## cubic yttria, Fe dopant on an Y site, charge -2, spin 3/2, on the Y site with 6 O at a mean 2.28 Å, about C1 symmetry, nucleus: Fe with 3 O at 1.96 to 2.14 Å, part of the defect and with the most spin
PBEsol on HSE06 geometries results
remark: transition-metal guests' couplings missed their lab check; the orbital term is left out, and may be large
A_iso(⁵⁷Fe): -24.0 MHz
anisotropic ⁵⁷Fe hyperfine coupling constant b (A∥ = a + 2b): 5.26 MHz